Simulation summary

Y$_3$Cu$_2$(110) surface (Cmmm, no. 65), 8.5 Å film
functional: r²SCAN
density of electronic states g(E) within roughly 0.2 eV on either side of the Fermi level: 1.116 states/eV per atom

TaNbV2N4 (P-6m2), O substituting for N (next to 3 Ta and 3 V), 1 in 16
functional: OFR2
density of electronic states g(E) within roughly 0.4 eV on either side of the Fermi level: 0.289 states/eV per atom

CsNaPo(100) surface (P4/nmm, no. 129), 8.0 Å film
functional: HSEsol
valence band maximum below the vacuum level: 4.16 eV

Ag$_2$MnF$_5$ (C2/c, no. 15), Hg-on-Ag substitution (HgAg), 1 in 8
functional: GGA-PBEsol
remark: doubtful: it relaxed to a cell whose proportions differ from the given one's by over 8%
computed maximum bandgap in the neighbourhood of the Fermi energy: 0.609 eV
computed energy of the lowest unoccupied state relative to the highest occupied state: 0.609 eV

Ag$_2$H$_2$F$_5$(100) surface (Immm, no. 71), 3.5 Å film
functional: GGA-PBEsol
work function Φ: 7.80 eV

CaMg$_3$Al$_8$ (P3m1, no. 156)
functional: r²SCAN
a-axis lattice constant: 5.487 Å
c lattice constant: 8.769 Å

Sr$_4$PSe$_2$ (Cmcm, no. 63)
functional: HSE
density of electronic states g(E) within roughly 0.4 eV on either side of the Fermi level: 0.377 states/eV per atom

Ti2MnPt2CuAl2 (P-4m2), neutral Pt vacancy (site 2 of 2), 32-atom cell, from the pure elements
functional: AM05
remark: doubtful: it includes the strain energy of another functional's geometry
E$_{form}$: 2.86 eV

inverse Heusler Fe2CoSi (F-43m), (110) surface, 7.8 Å film
functional: LDA
remark: doubtful: it includes the strain energy of another functional's geometry
specific surface energy: 2.88 J m⁻²

Fe$_3$CoNi, (11$\bar{2}$0)-oriented film, about 7 Å thick, with Ru for the outermost Fe
functional: GGA-PBEsol
remark: doubtful
average nearest-neighbor distance ⟨d$_{NN}$⟩: 2.387 Å
thickness between the outermost atoms: 6.069 Å
substituent–host NN distance in the slab: 2.383 Å

La$_2$Ni(110) surface (C2/m, no. 12), 10.5 Å film
functional: BLYP
density of electronic states g(E) within roughly 0.2 eV on either side of the Fermi level: 1.285 states/eV per atom

TaMoO$_4$(100) surface (Cmmm, no. 65), 13.9 Å film
functional: HISS
remark: doubtful: it includes the strain energy of another functional's geometry
specific surface energy: 0.79 J m⁻²

AgBiW$_2$O$_8$ (C2/m, no. 12), neutral missing O atom (VO) (site 3 of 5), 24-atom cell
functional: r²SCAN
computed maximum bandgap in the neighbourhood of the Fermi energy: 1.390 eV
computed energy of the lowest unoccupied state relative to the highest occupied state: 1.390 eV

Be$_{17}$Ta$_2$ (R$\bar{3}$m, no. 166), neutral B interstitial ($\mathrm{B_{i}}$), 38-atom cell, Be-rich
functional: revTPSS
remark: doubtful: it includes the strain energy of another functional's geometry
E$_{form}$: 1.73 eV

FrKCl$_2$(11$\bar{2}$0) surface (R$\bar{3}$m, no. 166), 9.3 Å film
functional: GGA-PBEsol
specific surface energy: 0.20 J m⁻²

La$_9$Ru$_4$In$_5$ (I4/mmm, no. 139), Zn-on-In substitution (ZnIn) (8-fold site), 1 in 10
functional: r2SCAN+SOC
density of electronic states g(E) within roughly 0.4 eV on either side of the Fermi level: 0.741 states/eV per atom

Cu2O (Pn-3m), (311) surface, 3.8 Å film
functional: r²SCAN
specific surface energy: 0.94 J m⁻²

YAu$_3$(001) surface (Pmmn, no. 59), 15.3 Å film
functional: HSE
work function Φ: 3.55 eV

KMnSbI$_6$ (P312, no. 149)
functional: GGA-PBEsol
remark: without LO-TO splitting
highest-frequency Γ mode without LO–TO splitting: 164 1/cm

CoCu2Al4 (C2/m), (110) surface, 7.9 Å film
functional: GGA-PBEsol
density of electronic states g(E) within roughly 0.2 eV on either side of the Fermi level: 0.538 states/eV per atom

Ga$_4$Al$_4$TeSe$_3$S$_4$ (P3m1, no. 156)
functional: r2SCAN+D3(BJ)
hole effective mass (harmonic mean over directions): 0.514 m₀
ΔH$_{mix}$ relative to GaAlTeS (P3m1) and GaAlSeS (P3m1): 1.339 meV/atom

VCr(110) surface (Imma, no. 74), 3.5 Å film
functional: PET-OMat-S (machine-learned potential)
specific surface energy: 2.96 J m⁻²

YNbSn(100) surface (P4/nmm, no. 129), 6.2 Å film
functional: PBEsol+DMFT
computed band-gap energy: 0.00 eV

YHOSe(010) surface (P2$_1$/m, no. 11), 9.9 Å film
functional: HSE
CBM depth below vacuum: 1.93 eV